- a C dangling bond (backed by three Si) near the interface of SiO2 on the polar faces of 4H-SiC, 0.8 Å into the 4H-SiC from interface 2, the C face, (000-1), of 4H-SiC against SiO2, total charge 0, reaction: C• + NH3 → C-NH2 + H: DFT-HSE06 (remark: one path at one site in one model; not checked against measurements) energy of the initial state with respect to the neutral dangling bond plus free NH$_{3}$ -0.53 eV, apparent activation energy relative to the separated neutral dangling bond and gas-phase NH$_{3}$ 2.90 eV, energy of the final state with respect to the neutral dangling bond plus free NH$_{3}$ 1.80 eV